First-principles data

* CaZn3V4O12 [#2]: r2SCAN+U mean Bader charge on calcium atoms 1.61 e, mean Bader charge on zinc atoms 1.38 e, mean Bader charge on vanadium atoms 2.22 e, mean Bader charge on oxygen atoms -1.22 e
* Zr3Zn2 [C2/m]: r2SCAN mean Bader charge on zirconium atoms 0.81 e, mean Bader charge on zinc atoms -1.19 e